{"formula": "Rh-Zn-In compound Rh2ZnIn", "sg": "P4/mmm, No. 123", "case": "biaxial ε∥ = -2%, (110) plane", "xc": "GGA-PBEsol", "remark": "without LO-TO splitting", "highest optical phonon frequency at Γ [cm^-1]": 240}
{"formula": "NaSnGaF6", "sg": "P312", "xc": "r²SCAN", "remark": "without LO-TO splitting", "highest optical phonon frequency at Γ [cm^-1]": 522}
{"formula": "At2Zn", "sg": "P42/nmc, No. 137", "xc": "r²SCAN+D3(BJ)", "remark": "without LO-TO splitting", "highest optical phonon frequency at Γ [cm^-1]": 197}
{"formula": "CsRb2MgCl5", "sg": "Immm", "xc": "PET-OMat-S (machine-learned potential)", "remark": "without LO-TO splitting", "highest optical phonon frequency at Γ [cm^-1]": 248}